[DFT-r2SCAN] tetragonal DyFe₂B₂ in I4/mmm, tetragonal: ⟨V_Bader⟩(Dy) = 14.4 Å³, ⟨V_Bader⟩(Fe) = 10.8 Å³, ⟨V_Bader⟩(B) = 11.5 Å³
[DFT-r2SCAN] monoclinic Ag₂Au₃In₂ in C2/m, monoclinic: ⟨V_Bader⟩(Ag) = 18.5 Å³, ⟨V_Bader⟩(Au) = 20.9 Å³, ⟨V_Bader⟩(In) = 18.5 Å³